Relaxed structures from a DFT study of these cases:
- C on O's site with added H near the interface of amorphous Al2O3 on amorphous InGaZnO4
- C on O's site near the interface of amorphous Al2O3 on amorphous InGaZnO4

They can include metastable forms and reference structures, such as a clean host or a free molecule. Learned potentials proposed many of the starting structures, and made any amorphous part.

A periodic cell (Al52CGa20In20O157Zn20, charge +4), relaxed in r2SCAN:
270
Lattice="11 0 0 0 11 0 0 0 25.6374" pbc="T T T"
O 7.535 9.491 0.215
O 0.29 9.887 0.237
Ga 8.247 3.676 0.399
In 2.501 3.869 0.451
Zn 6.869 0.243 0.599
Zn 3.512 0.535 0.661
O 5.683 7.254 0.674
Ga 5.75 5.377 0.907
In 3.559 7.498 1.039
In 9.393 9.124 0.963
In 10.897 6.104 1.104
O 5.905 3.17 1.199
O 8.913 5.266 1.208
O 1.387 7.664 1.161
O 3.879 5.295 1.296
O 3.326 9.825 1.633
O 3.124 2.182 1.72
O 9.03 2.592 1.721
Zn 10.937 2.853 1.66
O 0.386 0.928 1.766
Zn 1.444 9.597 1.825
O 0.878 4.458 2.141
O 5.868 0.239 2.428
O 9.563 7.587 2.447
Ga 5.816 2.077 2.602
O 8.832 10.452 2.593
O 6.289 5.532 2.772
Zn 8.241 6.076 2.829
Ga 10.385 0.259 3.133
Zn 4.439 4.694 3.119
O 4.197 7.606 3.083
Ga 2.833 2.038 3.508
O 0.454 9.697 3.527
In 4.291 9.775 3.472
Zn 8.928 2.831 3.604
O 0.794 6.653 3.826
O 7.196 2.011 3.945
O 4.615 2.826 3.907
Ga 10.582 8.02 3.915
Ga 1.025 4.784 3.999
Zn 2.595 7.216 4.077
In 7.325 10.754 4.071
O 2.986 5.244 4.229
O 3.075 0.391 4.349
O 1.509 2.946 4.334
In 5.877 7.037 4.345
O 9.885 4.258 4.515
O 5.987 9.176 4.5
O 10.044 1.278 4.616
O 7.919 6.796 4.863
O 2.966 8.815 5.144
Zn 1.586 10.176 5.101
Ga 6.002 2.707 5.296
O 6.511 4.418 5.435
Zn 0.055 2.845 5.603
O 10.454 8.196 5.71
O 8.233 10.26 5.891
O 5.743 1.05 6
In 8.52 4.955 5.952
Zn 3.823 0.671 6.229
O 1.041 4.976 6.161
O 4.705 6.497 6.197
In 3.079 4.947 6.257
In 8.575 8.205 6.599
In 9.78 0.453 6.708
Zn 0.244 6.649 6.698
O 0.697 10.618 6.719
In 3.917 8.288 6.958
O 9.854 2.596 7.144
O 1.56 2.413 7.183
O 4.437 3.822 7.25
C 2.582 1.73 7.387
Zn 5.889 5.237 7.358
O 9.397 6.299 7.378
O 4.331 10.251 7.511
O 1.771 7.668 7.602
In 6.474 10.707 7.622
O 6.895 8.589 7.739
O 7.583 4.315 7.798
Ga 0.85 9.297 7.979
O 8.411 0.382 8.34
In 8.108 2.496 8.644
O 10.147 8.952 8.585
O 2.98 1.662 8.669
O 6.057 1.716 8.73
Ga 4.576 2.717 8.678
In 0.206 3.127 8.854
Zn 8.581 5.48 9.063
O 4.217 8.014 9.055
O 5.945 5.922 9.229
O 10.97 1.081 9.305
O 2.047 9.821 9.344
Zn 2.231 7.237 9.486
Ga 3.909 9.744 9.621
In 6.39 7.996 9.68
O 9.444 3.824 9.751
O 1.655 4.098 9.939
O 5.725 10.194 9.872
Zn 1.643 0.544 9.997
Ga 9.986 7.928 10.131
O 8.322 7.038 10.236
O 4.429 3.489 10.329
In 9.49 0.124 10.385
O 0.473 6.901 10.37
Ga 4.809 5.29 10.5
Zn 6.194 1.006 10.613
O 8.021 1.617 10.659
O 3.257 6.342 10.825
Ga 2.75 3.169 11.163
O 9.735 9.319 11.339
O 2.214 1.476 11.516
O 3.515 9.366 11.646
In 1.126 5.409 11.715
In 9.199 2.928 11.811
Ga 4.323 7.454 12.018
O 5.982 8.405 12.042
O 5.505 5.878 12.111
Zn 7.657 6.361 12.097
O 5.255 1.15 12.242
O 10.2 0.962 12.301
O 0.066 3.61 12.309
O 8.195 4.608 12.461
Zn 5.101 10.255 12.509
O 2.784 4.267 12.596
Ga 0.941 1.291 12.868
Ga 9.854 8.995 13.171
Ga 2.328 9.12 13.219
O 8.394 7.781 13.304
O 0.588 8.306 13.407
Zn 4.361 4.773 13.512
O 3.249 7.421 13.451
Ga 6.04 1.961 13.664
O 7.916 2.152 13.695
O 0.376 5.676 13.653
O 1.641 10.797 13.708
Ga 6.788 8.44 13.89
O 5.939 3.764 13.962
Al 0.056 3.995 14.135
Al 7.761 4.09 14.092
O 6.338 10.205 14.101
O 0.697 2.293 14.363
O 9.566 10.037 14.643
Al 0.617 7.037 14.68
In 9.388 1.128 14.879
O 9.41 3.783 14.893
O 7.466 5.635 15.022
O 3.176 9.3 15.007
O 5.722 7.638 15.237
O 4.147 5.729 15.286
Al 3.657 7.563 15.304
O 5.383 1.462 15.355
Al 1.995 10.516 15.487
O 3.1 3.409 15.713
O 2.004 6.792 15.68
O 10.235 7.332 15.709
Al 6.235 10.954 15.714
Al 5.833 5.769 15.837
O 0.732 4.268 15.918
Al 2.485 5.063 16.036
Al 8.654 6.561 16.039
Al 1.415 2.525 16.059
O 2.292 1.028 16.244
Al 9.857 9.075 16.217
O 7.871 0.361 16.255
O 8.148 8.316 16.276
O 0.573 9.739 16.264
Al 4.627 2.788 16.357
O 10.534 1.91 16.573
Al 9.758 3.584 16.711
O 5.753 4.154 16.724
O 5.551 9.775 16.803
Al 6.522 8.255 16.955
O 8.934 5.193 17.177
O 8.058 2.865 17.272
O 3.948 7.702 17.264
O 6.661 6.427 17.371
Al 7.258 4.394 17.625
O 2.808 10.249 17.707
Al 7.892 1.206 17.81
O 2.52 5.226 17.808
O 4.33 2.003 17.892
Al 4.218 9.336 17.861
O 1.571 2.623 18.008
Al 1.085 9.673 17.965
Al 2.686 1.111 18.107
Al 2.717 6.899 18.302
O 10.137 9.173 18.305
O 10.358 3.581 18.481
O 1.381 8.031 18.476
O 6.474 0.569 18.642
Al 10.894 1.817 18.594
Al 1.18 4.327 18.66
O 6.741 8.53 18.724
O 0.875 0.23 18.782
O 9.317 0.868 18.773
O 0.17 5.819 18.851
Al 9.486 5.131 19.138
Al 10.716 7.523 19.136
Al 7.217 6.825 19.165
O 8.971 6.921 19.243
O 7.487 4.821 19.326
Al 5.135 1.585 19.456
O 4.559 9.381 19.647
Al 9.479 10.316 19.584
Al 6.38 10.011 19.792
O 3.361 0.981 19.862
O 3.434 6.754 19.918
O 0.443 1.925 20.387
O 1.844 4.241 20.372
O 5.959 6.429 20.376
O 6.02 2.856 20.458
O 8.007 10.175 20.484
Al 0.972 0.218 20.665
Al 4.831 7.795 20.732
Al 6.203 4.665 20.8
O 2.116 9.818 20.843
O 5.579 0.408 20.878
O 9.803 4.834 20.862
O 0.109 7.646 20.879
Al 3.779 10.577 20.909
Al 2.923 5.49 21.049
O 10.463 10.343 21.01
Al 1.191 3.005 21.49
O 6.178 8.823 21.483
Al 10.965 6.009 21.647
O 4.367 4.623 21.671
Al 1.681 8.231 21.724
Al 6.619 1.709 21.825
O 3.583 8.163 22.017
O 1.716 6.278 22.091
Al 7.592 9.652 22.119
O 8.308 2.356 22.279
Al 9.049 4.162 22.347
O 7.289 4.851 22.285
O 0.965 0.494 22.499
O 2.604 2.54 22.56
O 0.06 3.685 22.642
O 3.844 10.985 22.733
Al 10.608 10.252 22.817
Al 4.115 3.395 22.923
O 6.984 0.128 23.011
O 9.831 5.994 23.035
O 9.06 9.106 22.985
O 5.595 2.42 23.134
Al 2.429 0.884 23.285
O 0.764 8.866 23.25
Al 4.149 7.888 23.63
Al 6.649 5.744 23.666
O 5.091 6.451 23.707
Al 9.29 7.485 23.735
Al 5.328 10.845 23.698
Al 8.712 1.739 23.902
O 10.005 0.536 24.222
O 7.613 7.159 24.22
O 5.325 9.144 24.235
O 9.265 3.541 24.378
Al 0.044 3.874 24.355
O 4.047 3.462 24.714
O 2.818 8.014 24.766
O 2.131 0.529 24.954
Al 5.695 2.625 25.017
Al 1.037 8.371 24.976
O 6.69 4.597 25.089
Al 6.536 8.231 25.147
O 5.163 0.796 25.232
O 7.479 1.917 25.205
O 0.976 5.122 25.16
O 10.274 7.647 25.217
O 0.617 2.567 25.41
Al 0.43 0.723 25.499

A periodic cell (Al52CGa20In20O157Zn20, charge +4), relaxed in r2SCAN:
270
Lattice="11 0 0 0 11 0 0 0 25.6374" pbc="T T T"
O 0.292 9.927 0.236
Ga 8.347 3.632 0.272
O 7.534 9.466 0.254
In 2.565 3.907 0.42
Zn 6.891 0.245 0.612
Zn 3.565 0.439 0.605
In 9.413 9.099 0.949
Ga 5.705 5.127 0.987
In 10.945 6.12 1.03
O 5.939 7.226 0.952
In 3.53 7.433 1.016
O 5.858 3.137 1.123
O 9.039 5.175 1.144
O 1.379 7.695 1.127
O 3.876 5.348 1.212
O 9.135 2.528 1.585
O 3.344 9.793 1.614
Zn 0.013 2.899 1.66
O 0.515 0.971 1.783
O 3.331 2.091 1.78
Zn 1.47 9.622 1.806
O 1.017 4.491 2.089
O 5.771 0.279 2.341
O 9.623 7.509 2.412
Ga 5.342 2.072 2.455
O 8.878 10.497 2.523
O 6.386 5.292 2.773
Zn 8.587 5.644 2.965
O 4.221 7.614 3.01
Ga 10.434 0.283 3.091
In 6.338 7.398 3.108
Zn 8.773 2.737 3.422
Ga 2.729 1.986 3.529
O 0.481 9.7 3.505
In 4.3 9.794 3.46
O 7.045 2.057 3.808
O 1.001 6.681 3.785
Ga 10.694 7.972 3.83
Ga 1.367 4.838 3.899
O 4.481 2.75 4.011
Zn 4.926 4.793 3.99
In 7.336 10.911 3.966
O 6.185 9.188 4.108
O 1.381 2.964 4.234
Zn 2.817 7.162 4.219
O 3.01 0.329 4.335
O 9.389 4.321 4.355
O 9.972 1.341 4.529
O 3.134 5.22 4.551
O 7.789 6.767 4.643
Zn 1.614 10.04 5.109
O 3.115 8.79 5.192
Ga 5.945 2.515 5.251
Zn 10.824 3.108 5.453
O 6.113 4.299 5.568
O 10.351 8.167 5.59
O 8.23 10.284 5.783
O 5.797 0.828 5.857
In 8.179 5.019 5.894
O 0.756 4.957 5.993
Zn 3.825 0.553 6.207
In 8.36 8.168 6.249
In 9.833 0.461 6.589
In 2.676 4.934 6.664
Zn 0.061 6.681 6.681
O 0.7 10.559 6.672
C 2.897 2.154 6.934
O 1.712 2.467 7.023
O 4.261 6.135 6.964
O 9.934 2.598 7.11
In 3.839 8.143 7.09
O 3.779 3.143 7.324
O 9.193 6.342 7.252
O 4.393 10.147 7.348
In 6.625 10.652 7.53
Zn 5.794 5.23 7.602
O 1.647 7.623 7.576
O 6.819 8.492 7.587
O 7.48 4.321 7.771
Ga 0.789 9.296 8.003
O 8.532 0.404 8.237
O 6.202 1.719 8.573
In 8.164 2.498 8.588
O 10.14 9.086 8.757
Ga 4.581 2.339 8.943
In 0.209 3.066 8.852
Zn 8.554 5.524 9.017
O 4.25 8.228 9.188
O 0.131 1.054 9.336
O 2.044 9.673 9.335
Ga 4.056 10.099 9.265
O 3.569 0.91 9.368
O 5.968 5.95 9.394
O 9.437 3.859 9.672
Zn 2.223 7.643 9.693
In 6.4 8.056 9.666
O 5.98 10.207 9.679
O 1.727 3.992 9.834
Zn 1.779 0.439 10.093
O 8.314 7.054 10.233
Ga 9.97 7.944 10.211
In 9.613 0.069 10.322
O 4.415 3.527 10.3
O 0.471 6.934 10.402
Zn 6.395 0.848 10.629
O 8.148 1.581 10.588
Ga 4.734 5.327 10.588
O 3.207 6.428 10.832
Ga 2.749 3.098 11.173
O 9.697 9.33 11.421
O 2.165 1.463 11.642
In 1.2 5.445 11.696
In 9.204 2.935 11.797
O 3.407 9.395 11.831
Ga 4.252 7.564 12.037
O 5.925 8.49 12.013
Zn 7.581 6.348 12.078
O 5.34 1.165 12.17
O 5.457 5.955 12.173
O 0.034 3.714 12.255
O 10.174 0.989 12.372
O 8.148 4.595 12.435
O 2.848 4.295 12.512
Zn 4.943 10.329 12.577
Ga 0.916 1.244 12.958
Ga 9.805 8.957 13.229
O 8.323 7.763 13.317
Ga 2.274 9.108 13.316
O 0.547 8.281 13.45
Zn 4.35 4.844 13.537
O 3.223 7.371 13.516
Ga 6.019 1.984 13.646
O 7.894 2.168 13.701
O 0.551 5.656 13.693
Ga 6.704 8.457 13.831
O 1.548 10.767 13.84
O 5.914 3.78 13.968
Al 0.066 4.019 14.103
Al 7.75 4.093 14.085
O 6.267 10.219 14.104
O 0.805 2.404 14.335
Al 0.64 7.024 14.722
O 9.539 10.009 14.693
In 9.334 1.101 14.866
O 9.423 3.82 14.859
O 7.453 5.615 15.048
O 3.165 9.287 15.068
O 5.342 1.471 15.333
O 4.135 5.723 15.34
Al 3.655 7.552 15.336
O 5.72 7.641 15.251
Al 1.979 10.485 15.584
O 3.075 3.419 15.741
O 10.22 7.298 15.698
Al 6.191 10.964 15.711
O 1.996 6.811 15.776
Al 5.827 5.759 15.863
O 0.687 4.271 16.006
Al 1.406 2.528 16.059
Al 2.463 5.068 16.071
Al 8.642 6.543 16.053
O 7.826 0.364 16.248
Al 9.852 9.033 16.239
O 2.277 1.027 16.271
O 8.164 8.292 16.345
O 0.553 9.689 16.33
Al 4.61 2.793 16.358
O 10.531 1.897 16.52
Al 9.805 3.605 16.686
O 5.749 4.139 16.749
O 5.546 9.786 16.827
Al 6.517 8.255 16.961
O 8.935 5.186 17.198
O 8.076 2.857 17.252
O 3.967 7.697 17.296
O 6.652 6.423 17.392
Al 7.271 4.372 17.626
O 2.78 10.222 17.715
Al 7.9 1.206 17.797
O 2.534 5.217 17.838
O 4.316 1.981 17.887
Al 4.209 9.335 17.87
O 1.559 2.603 18.029
Al 1.056 9.625 18.03
Al 2.67 1.095 18.109
Al 2.729 6.891 18.315
O 10.151 9.126 18.384
O 10.348 3.55 18.49
Al 10.896 1.809 18.615
O 1.384 7.997 18.564
O 6.486 0.585 18.657
Al 1.186 4.316 18.653
O 6.749 8.531 18.74
O 0.87 0.211 18.81
O 9.325 0.848 18.761
O 0.16 5.775 18.899
Al 9.48 5.085 19.185
Al 7.227 6.821 19.164
Al 10.715 7.469 19.236
O 7.471 4.792 19.338
O 8.97 6.878 19.309
Al 5.12 1.58 19.445
Al 9.497 10.308 19.595
O 4.577 9.388 19.657
Al 6.4 10.025 19.781
O 3.361 0.952 19.868
O 3.474 6.763 19.923
O 1.936 4.241 20.339
O 0.468 1.921 20.419
O 5.981 6.444 20.392
O 5.965 2.872 20.45
O 8.02 10.177 20.487
Al 0.994 0.203 20.68
Al 4.857 7.807 20.728
Al 6.184 4.679 20.79
O 5.595 0.411 20.887
O 9.772 4.741 20.914
O 2.128 9.779 20.864
Al 3.789 10.55 20.915
O 0.11 7.521 20.977
O 10.48 10.333 21.024
Al 2.968 5.508 21.055
Al 1.322 2.996 21.448
O 6.189 8.834 21.526
O 4.41 4.679 21.731
Al 1.688 8.172 21.744
Al 6.614 1.716 21.768
Al 0.054 5.806 21.759
O 3.637 8.132 22.04
O 1.803 6.278 22.134
Al 7.631 9.637 22.115
O 8.28 2.363 22.212
O 7.212 4.875 22.318
Al 8.912 4.191 22.367
O 1.003 0.478 22.509
O 2.714 2.453 22.486
O 0.41 3.933 22.598
O 3.891 10.917 22.745
Al 10.639 10.236 22.82
Al 4.156 3.372 22.895
O 7.073 0.139 23.022
O 9.092 9.088 22.975
O 5.627 2.397 23.109
O 9.814 5.922 23.08
Al 2.484 0.843 23.271
O 0.798 8.868 23.256
Al 6.651 5.758 23.74
Al 9.32 7.464 23.707
Al 4.179 7.952 23.664
Al 5.398 10.829 23.685
Al 8.673 1.64 23.801
O 5.153 6.564 24.024
O 10.025 0.527 24.183
O 9.339 3.497 24.21
O 7.657 7.154 24.234
Al 0.114 3.913 24.288
O 5.372 9.16 24.306
O 4.078 3.45 24.677
O 2.844 8.088 24.782
O 2.161 0.547 24.947
Al 5.731 2.598 24.968
Al 1.053 8.412 24.978
O 6.754 4.568 25.097
O 1.028 5.151 25.131
O 5.203 0.793 25.195
O 7.518 1.921 25.156
O 10.3 7.667 25.184
Al 6.547 8.161 25.194
O 0.657 2.6 25.379
Al 0.457 0.755 25.479

A periodic cell (Al52CGa20In20O157Zn20, charge +4), relaxed in r2SCAN:
270
Lattice="11 0 0 0 11 0 0 0 25.6374" pbc="T T T"
O 7.496 9.462 0.231
O 0.279 9.857 0.242
Ga 8.222 3.669 0.379
In 2.482 3.85 0.41
Zn 6.841 0.225 0.634
Zn 3.496 0.508 0.676
O 5.644 7.207 0.682
Ga 5.712 5.316 0.928
In 10.825 6.09 0.983
In 9.365 9.111 0.964
In 3.525 7.456 1.064
O 5.87 3.179 1.19
O 8.85 5.284 1.175
O 1.351 7.614 1.186
O 3.829 5.26 1.324
Zn 10.93 2.823 1.632
O 3.305 9.779 1.641
O 0.352 0.904 1.744
O 3.096 2.172 1.714
O 9.025 2.619 1.714
Zn 1.418 9.543 1.838
O 0.836 4.497 2.026
O 5.826 0.279 2.448
O 9.587 7.561 2.444
Ga 5.758 2.121 2.62
O 8.774 10.448 2.568
O 6.244 5.514 2.788
Zn 8.194 6.099 2.8
Ga 10.342 0.228 3.101
O 4.123 7.511 3.133
Zn 4.33 4.765 3.177
Ga 2.794 2.05 3.504
O 0.415 9.67 3.526
In 4.242 9.728 3.485
Zn 8.898 2.843 3.591
Ga 0.925 4.758 3.842
O 7.149 2.092 3.94
O 4.553 2.877 3.924
Ga 10.534 7.997 3.959
O 0.725 6.59 4.116
In 7.275 10.802 4.076
O 1.34 2.935 4.167
Zn 2.555 7.173 4.199
O 3.029 0.396 4.318
O 2.837 5.167 4.351
In 5.863 7.01 4.378
O 9.926 4.285 4.485
O 5.967 9.161 4.455
O 9.971 1.248 4.567
O 7.935 6.83 4.826
O 2.937 8.832 5.145
Zn 1.536 10.168 5.109
Ga 5.964 2.812 5.318
O 6.521 4.522 5.413
Zn 0.01 2.774 5.508
O 10.437 8.259 5.75
In 8.545 4.986 5.938
O 8.199 10.274 5.866
O 5.766 1.139 5.999
Zn 3.869 0.652 6.13
O 4.638 6.516 6.214
In 3.011 4.931 6.395
O 2.44 2.051 6.519
In 8.532 8.236 6.582
In 9.767 0.43 6.7
O 0.709 10.667 6.738
Zn 0.244 6.679 6.764
O 1.029 4.877 6.859
O 9.89 2.583 7.034
In 3.913 8.342 6.985
O 4.529 3.806 7.182
Zn 5.911 5.266 7.35
O 9.356 6.354 7.362
O 4.331 10.319 7.409
O 1.779 7.746 7.63
In 6.445 10.759 7.646
C 2.122 2.195 7.719
O 6.868 8.631 7.74
O 7.612 4.3 7.77
Ga 0.883 9.374 8.039
O 8.411 0.386 8.32
O 2.98 1.739 8.627
In 8.213 2.503 8.63
Ga 4.625 2.716 8.629
In 0.349 3.341 8.623
O 10.183 9.023 8.645
O 6.109 1.732 8.735
Zn 8.594 5.495 9.05
O 4.204 8.078 9.073
O 5.961 5.96 9.204
O 10.913 1.224 9.287
O 2.058 9.959 9.383
Zn 2.24 7.173 9.473
O 9.561 3.875 9.661
In 6.388 8.035 9.686
Ga 3.857 9.741 9.799
O 5.678 10.236 9.886
Zn 1.582 0.705 9.961
O 1.699 4.171 10.006
O 8.335 7.056 10.226
Ga 10.004 7.948 10.153
O 4.467 3.5 10.285
In 9.547 0.132 10.371
O 0.496 6.925 10.395
Ga 4.854 5.292 10.489
Zn 6.236 1.052 10.616
O 8.075 1.651 10.639
O 3.319 6.362 10.824
Ga 2.793 3.195 11.162
O 9.722 9.331 11.362
O 2.271 1.495 11.524
In 9.3 2.955 11.731
In 1.157 5.414 11.738
O 3.535 9.371 11.702
Ga 4.366 7.429 12.049
O 6.002 8.411 12.041
O 5.562 5.868 12.103
Zn 7.698 6.35 12.085
O 10.247 0.971 12.29
O 5.306 1.153 12.251
O 0.128 3.603 12.341
O 8.257 4.596 12.439
Zn 5.151 10.264 12.527
O 2.836 4.279 12.611
Ga 0.985 1.305 12.864
Ga 9.873 8.992 13.18
Ga 2.34 9.111 13.242
O 8.421 7.762 13.31
O 0.605 8.3 13.426
Zn 4.408 4.755 13.519
O 3.27 7.41 13.462
Ga 6.09 1.956 13.675
O 7.959 2.148 13.7
O 0.391 5.673 13.67
O 1.662 10.797 13.712
Ga 6.823 8.427 13.901
O 5.987 3.761 13.957
Al 7.81 4.076 14.071
O 6.372 10.19 14.113
Al 0.083 3.988 14.154
O 0.699 2.269 14.383
O 9.58 10.03 14.65
Al 0.633 7.031 14.701
In 9.426 1.124 14.866
O 9.438 3.786 14.907
O 7.493 5.623 15.014
O 3.184 9.287 15.023
O 5.737 7.624 15.234
O 4.168 5.716 15.291
Al 3.676 7.551 15.312
O 5.412 1.452 15.358
Al 2.005 10.513 15.487
O 3.121 3.393 15.717
O 2.025 6.782 15.694
O 10.253 7.325 15.731
Al 6.263 10.944 15.721
Al 5.858 5.75 15.826
O 0.763 4.259 15.925
Al 2.511 5.049 16.039
Al 8.671 6.549 16.04
Al 1.433 2.515 16.069
Al 9.864 9.072 16.225
O 7.898 0.349 16.26
O 2.308 1.017 16.255
O 8.155 8.305 16.27
O 0.584 9.735 16.267
Al 4.645 2.77 16.359
O 10.545 1.901 16.588
Al 9.761 3.569 16.72
O 5.767 4.139 16.72
O 5.565 9.765 16.802
Al 6.529 8.239 16.952
O 8.943 5.182 17.184
O 8.068 2.855 17.283
O 3.965 7.692 17.27
O 6.672 6.413 17.368
Al 7.265 4.383 17.626
O 2.822 10.239 17.721
Al 7.905 1.194 17.811
O 2.535 5.215 17.815
O 4.343 1.99 17.894
Al 4.232 9.327 17.862
O 1.585 2.613 18.014
Al 1.099 9.665 17.965
Al 2.697 1.1 18.112
Al 2.725 6.891 18.299
O 10.138 9.164 18.301
O 10.37 3.573 18.485
O 1.386 8.022 18.474
O 6.484 0.556 18.644
Al 10.902 1.804 18.59
Al 1.188 4.318 18.656
O 6.745 8.518 18.723
O 0.882 0.217 18.782
O 9.323 0.857 18.781
O 0.178 5.812 18.855
Al 9.493 5.124 19.131
Al 10.719 7.516 19.128
Al 7.219 6.812 19.164
O 8.974 6.912 19.239
O 7.484 4.812 19.328
Al 5.143 1.573 19.456
Al 9.478 10.302 19.583
O 4.565 9.37 19.652
Al 6.384 9.999 19.787
O 3.37 0.974 19.868
O 3.432 6.749 19.923
O 0.444 1.907 20.384
O 1.843 4.227 20.372
O 5.958 6.422 20.377
O 6.017 2.845 20.46
O 8.007 10.159 20.487
Al 0.97 0.205 20.664
Al 4.828 7.784 20.74
Al 6.201 4.655 20.795
O 2.119 9.809 20.844
O 5.586 0.396 20.881
O 9.794 4.829 20.856
O 0.102 7.645 20.874
Al 3.783 10.568 20.909
Al 2.917 5.481 21.047
O 10.463 10.328 21.008
Al 1.186 2.991 21.482
O 6.171 8.811 21.496
Al 10.951 6.008 21.637
O 4.361 4.612 21.667
Al 1.678 8.221 21.717
Al 6.61 1.696 21.824
O 3.574 8.15 22.025
O 1.703 6.267 22.083
Al 7.582 9.644 22.12
O 8.296 2.335 22.279
Al 9.041 4.139 22.333
O 7.281 4.835 22.284
O 0.957 0.48 22.503
O 2.591 2.526 22.564
O 0.028 3.645 22.62
O 3.844 10.974 22.734
Al 10.601 10.237 22.81
Al 4.108 3.38 22.911
O 6.981 0.115 23.027
O 9.818 5.984 23.028
O 9.051 9.095 22.979
O 5.583 2.402 23.134
O 0.762 8.856 23.246
Al 2.424 0.866 23.286
Al 4.126 7.87 23.641
Al 6.629 5.725 23.663
O 5.074 6.438 23.706
Al 9.259 7.472 23.715
Al 5.32 10.825 23.711
Al 8.685 1.707 23.904
O 9.992 0.513 24.225
O 7.592 7.142 24.223
Al 0.032 3.83 24.328
O 5.298 9.125 24.253
O 9.253 3.516 24.377
O 4.039 3.457 24.703
O 2.795 7.984 24.784
O 2.126 0.494 24.955
Al 5.682 2.61 25.012
Al 1.025 8.364 24.968
O 6.663 4.573 25.077
O 0.961 5.101 25.089
O 5.146 0.782 25.242
O 7.462 1.899 25.216
O 10.249 7.649 25.193
Al 6.5 8.195 25.16
O 0.623 2.54 25.392
Al 0.422 0.691 25.49
